Computed values

At the r2SCAN+rVV10 level, the band of the antisymmetric C-H stretch of CH3 bonded to Si (6 modes per cell) at the reacting site after the step O-H* + SiMe3(NMe2) → O-SiMe3* + HNMe2 on Si₀.₅Ge₀.₅(100) with every dimer's Si capped by OH and its Ge by H, the OH groups on alternate sides of the row (1.2 nm² cell) (remark: one random arrangement of the alloy; the product may have lower forms) shows a mean bond distance of the stretching bonds of 1.095 angstrom and a bond-projected interatomic force constant in Cartesian coordinates of 29.9 eV/Å².

At the r2SCAN level, ordered Ta-for-W substitution (1 per 16 W sites) in tungsten (Im3̄m) (neutral W15Ta cell of symmetry Pm-3m, in tension along [100], other stresses relaxed) (remark: not checked against measurements; earlier instabilities weren't tested; too small to tell from the k-mesh's error) shows a change in ideal tensile strength relative to the pure host of 1.2 %.

According to LAK on r2SCAN geometries, a Ga atom (bonded to 4 O; 3.89 Å from the defect) at an O vacancy holding one H (charge +1; as H on metal; the missing O was bonded to 3 Ga; nearest metals Ga at 1.9 Å, Ga at 2.2 Å, Ga at 2.6 Å, Ga at 2.7 Å and Ga at 2.9 Å) in amorphous Ga₂O₃ (a-Ga₂O₃) (remark: such values missed their lab check; a learned potential made the glass) has a ⁷¹Ga quadrupole coupling constant (C_Q) of 21.0 MHz.

At the ωB97X-D3(BJ) level, the reactant complex for gas-phase oxidative addition of HI to CoCl₂ to give CoHCl₂I (quartet) shows an iodine–hydrogen distance for the bond that the reaction cleaves of 1.61 angstrom, a bond order (Mayer) of the I–H bond broken on going from reactants to products of 0.96, a Co-I internuclear distance for the bond formed in going from reactants to products of 2.71 angstrom, a Co-I Mayer bond order (bond formed by the reaction) of 0.46, a Co-H internuclear distance for the bond formed in going from reactants to products of 3.28 angstrom and a Co-H Mayer bond order (bond formed by the reaction) of 0.00.

According to HSE06, cation-codoped polar orthorhombic HfO₂ containing Ca (6.25% of cation sites) and Nb (12.5% of cation sites) (stress-free, one quasi-random Hf26Nb4Ca2O64 cell, single domain, axis 1 the long one and 3 along the polarization as counted from fluorite) (remark: not checked against measurements; linear only in small strains) has a piezoelectric tensor component d33 of -1.0 pm/V, a piezoelectric tensor component d31 of -6.9 pm/V, a piezoelectric tensor component d32 of -1.7 pm/V, a piezoelectric tensor component d15 of -4.0 pm/V, a piezoelectric tensor component d24 of 9.4 pm/V and a clamped-film piezoelectric coefficient d33,f along c of -3.14 pm/V.

At the r2SCAN level, the complex formed by beryllium on the silicon site and boron on the silicon site in 4H-silicon carbide (in its lowest form at each charge) (remark: not checked against measurements) shows a (0/-1) thermodynamic transition level above the valence band edge of 0.21 eV, a linear pressure coefficient of ε(0/-1) − E_VBM of 1 meV/GPa and a linear pressure coefficient of E_CBM − ε(0/-1) of 1 meV/GPa.

At the optB88-vdW//rev-vdW-DF2 level, Ir(hfac)(CO)2 adsorbed on Ir(211) precovered with 1.1 hfac per nm² (1.82 nm² cell, hfac: hexafluoroacetylacetonate) (remark: the same calculation in rev-vdW-DF2 missed its lab check on clean surfaces; an adsorbed state may be short-lived) shows a change in adsorption energy relative to the clean surface (positive = weaker binding) of 0.13 eV.

At the rev-vdW-DF2//r2SCAN+rVV10 level, the etch step *OH + *OH → *O + H2O(g) (H2O forming from OH and a neighbouring OH; once the site has reacted with 2 HBr) on adsorbate-free NiO(100) (1.38 nm² cell) (remark: not checked against measurements; no Hubbard U; the initial surface may have a lower form) shows an E_act of 0.80 eV and an activation energy of the reverse reaction, measured from the adsorbed products of -0.03 eV.

According to HSE06, the complex formed by a vacancy on the magnesium sublattice and titanium on the magnesium site in magnesia (Fm3̄m) (charge -2, spin 1, about C2v symmetry, nucleus: O with 6 Mg at 2.07 to 2.18 Å, 4.7 Å from the atom with the most spin, mean of 4 alike) has a ¹⁷O principal hyperfine coupling constant (smallest in magnitude) of -0.19 MHz, a ¹⁷O principal hyperfine coupling constant (middle by magnitude) of -0.20 MHz, a largest-magnitude principal value of the ¹⁷O hyperfine tensor of -0.57 MHz and a core contribution to the ¹⁷O Fermi contact term of 0.02 MHz.

At the ωB97M-V/SMD//B3LYP-D4 with no outer waters level, aqueous [Mo(C4H3O6)(OH)(H2O)2] (octahedral, triplet, ligand bound by 1 alcohol O and 2 carboxyl O, protonated at alcohol O; ligand, in any protonation state: L-tartrate) shows an IAO partial charge of Mo of 1.71 e, an intrinsic atomic orbital (IAO) charge of the L-tartrate ligand of -1.74 e, a mean IAO fragment charge per aquo ligand of 0.21 e, an IAO fragment charge of the hydroxido ligand of -0.38 e, a highest IAO charge on any H atom of 0.450 e and a spin population on Mo of 1.88.

At the PBEsol ΔSCF on HSE06 geometries level, a Si atom (bonded to 2 O at 1.63 Å, 1 N at 1.71 Å and 1 S at 2.10 Å; bonded to the added S; 2.7 Å into the amorphous Si4O5N2 from the interface) at an N dangling bond (backed by two Si) with S in place of the N (charge 0; 4.0 Å into the amorphous Si4O5N2 from the interface) in a stack of Si₄O₅N₂/Si(001) stack (remark: atoms' shifts narrowly missed their lab check; one small model of the interface; the frozen core made Si's shifts 12% too large in test molecules) shows a XPS binding-energy shift of Si 2p from the same atom's defect-free value of 0.02 eV, a Si 2p ΔBE, initial-state part (with defect minus without, same atom) of 0.23 eV and a screening part of the defect-induced Si 2p core-level shift (same atom, with vs. without the defect) of -0.21 eV.

At the HSE06 level, Si on Ga's site next to a vacancy of Ga in InGaZnO4 (P2/m) (with its cations ordered, net spin 1 μB at charge -1 and 0 μB at charge -2, in a metastable form at charge -1) (remark: one charge is never the lowest (negative U); such energies were too low in their lab check) shows a vertical luminescence energy for conduction-band electron capture, initial defect charge -1 of 0.52 eV, an optical ionization energy (vertical) for electron detrapping from charge -2 of 2.44 eV, a vertical transition energy for radiative hole capture, initial charge state -2 of 0.58 eV and a vertical valence-band-to-defect transition energy, initial charge -1 of 2.50 eV.

At the ωB97M-V/SMD//B3LYP-D4 level, the aqueous cleavage of the Si-O bond of SiF3-OSiH3 (a cluster model of SiO2) by H3PO4 (2 further explicit waters, etchant at 1 mol/L, associative path) (remark: this method missed its lab check) shows a Δ‡G at 25 °C (greatest increase from the reactants or any preceding local minimum) of 49.0 kJ mol⁻¹, a log10 of the Eyring rate constant per bond (s⁻¹) at 25 °C and 1 M etchant of 4.2 and a common logarithm of the per-bond second-order rate constant k_2 in L mol⁻¹ s⁻¹ (Eyring theory, 25 °C, infinite dilution) of 4.2.

According to r2SCAN, P on Si's site next to interstitial H in alpha-quartz SiO2 (P3221) (net spin 0 μB at charge +2 and 1 μB at charge +1) (remark: a lower electronic state was found; it has rearranged away from the named sites; one charge is never the lowest (negative U); the pair isn't bound at some charges; from an extrapolated curve; such values missed their lab check) has a reorganisation energy λ for q = +1, starting at the q = +2 equilibrium geometry of 4.50 eV.

At the rev-vdW-DF2 level, the dissociation step C2(a) → 2 C(a) on Ni₂Al₃(101̄1) with an outermost Al layer (remark: this method missed its lab check; the saddle has no imaginary mode on a rigid slab; a much lower path may exist) shows an energy barrier for the surface reaction from the adsorbed initial state of 1.94 eV.

According to rev-vdW-DF2//r2SCAN+rVV10, a rearranged form of bare β-Si3N4(0001), after adsorbing 18.7 H per nm² (1.50 nm² cell) (remark: a rebuilt layer, which a real surface needn't reach) has a ΔE_vac vs. the unmodified surface (referenced to the potential deep in the slab) of -1.27 eV.

According to r2SCAN+rVV10 on rescaled rev-vdW-DF2 geometries, Pd in place of one Rh atom 3.3 Å below the Si-terminated MnP-type RhSi(011) surface (axes b < a < c) (remark: the same calculation in rev-vdW-DF2 missed its lab check on pure metals) has a substitution energy of Pd for Rh relative to bulk Pd and bulk Rh of 0.46 eV.

At the r2SCAN+rVV10 level, PH3 adsorbed on hydroxylated monoclinic ZrO2(001), with 7.5 bridging OH per nm² (coverage 0.93 per nm², intact) (remark: not checked against measurements) shows an energy of adsorption, negative when adsorption is favorable of -0.53 eV.

According to r2SCAN+rVV10, a shorted capacitor of polar (Pca21) Hf0.5Zr0.5O2 (001) between CoAl(110) electrodes (8 cation planes thick, ordered alloy, CsCl-type CoAl strained to fit the film, abrupt single-domain model, polarization counted from cubic fluorite, polarized from bottom to top, with one O vacancy in the outermost layer at the top interface, one per 79 Å², neutral cell, planes counted from the interface that the polarization points away from) (remark: not checked against measurements; the electrode is strained by up to 6.9%; the defect may be spread over several sites) has a layer-averaged cation Bader charge (cation layer 1) of 2.54 e, a layer-averaged cation Bader charge (cation layer 2) of 2.67 e, a layer-averaged cation Bader charge (cation layer 3) of 2.67 e, a layer-averaged cation Bader charge (cation layer 4) of 2.67 e, a layer-averaged cation Bader charge (cation layer 5) of 2.67 e and a layer-averaged cation Bader charge (cation layer 6) of 2.67 e.

According to rev-vdW-DF2, a single phosphorus atom substituted into the ruthenium lattice 0.3 Å beneath the (101̄1) face (remark: this method missed its lab check on pure metals) has a substitution energy E_sub with PH₃ gas minus 3/2 H₂ as the P reservoir and solid Ru as the Ru reservoir of -1.69 eV and an energy of segregation from the corresponding site 4.4 Å deep to this site (negative if favorable) of -1.89 eV.

At the r2SCAN on HSE06 geometries level, Cr on Ti's site in rutile TiO2 (P42/mnm) (charge 0, spin 1, about C2 symmetry, nucleus: O with 2 Ti at 1.90 to 2.01 Å and 1 Cr at 1.93 Å, 1.93 Å from the atom with the most spin, mean of 2 alike) (remark: in a test radical the isotropic part was over 25% off the all-electron value) shows an isotropic part of the ¹⁷O hyperfine tensor of 0.77 MHz and a ¹⁷O anisotropic hfi parameter (A∥ − a)/2 of -2.09 MHz.

At the HSE06 on r2SCAN geometries level, an O atom (bonded to 1 In and 2 Zn at 1.92 to 2.06 Å) in a-In–Ga–Zn–O with cation ratio In:Ga:Zn = 5:1:6 (defect-free, quenched sample 5) (remark: such values missed their lab check; a learned potential made the glass) shows a ¹⁷O C_Q of 5.05 MHz.

According to r2SCAN on HSE06 geometries, Ga on Al's site next to a vacancy of Al in wurtzite AlN (P63mc) (charge 0, spin 3/2, about Cs symmetry, nucleus: Al with 4 N at 1.86 to 1.89 Å, 3.76 Å from the atom with the most spin, mean of 2 alike) (remark: the isotropic part lacks core polarization) has an isotropic hyperfine parameter a for ²⁷Al of -8.35 MHz and a b(²⁷Al) = (A_∥ − A_iso)/2 of 0.38 MHz.

According to harmonic transition-state theory on RPBE//rev-vdW-DF2, the reaction SiH3CH3* → CH3* + SiH3* on Si-terminated TaSi2(10-12) precovered with 3.9 N(CH3)2 per nm² (1.53 nm² cell) (remark: an adsorbed state may be short-lived; the layer rearranges into a higher form than its reference, and a lower one may exist; only an estimate, as no saddle converged; the reactant is unbound in this method, so this means little) has a log10 of the rate constant of the forward reaction in s⁻¹ at 200 °C of -25.6, a log10 of the rate constant of the forward reaction in s⁻¹ at 300 °C of -19.4 and a log10 of the rate constant of the forward reaction in s⁻¹ at 400 °C of -15.0.